First-principles data

[DFT (r2SCAN)] LiNiVO4 in P4122, start: r²SCAN: band gap of the r2SCAN starting point for G0W0 = 2.05 eV
[DFT-r2SCAN] TaMn2 in Fd-3m: magnetic moment per atom = 0.00 μB per atom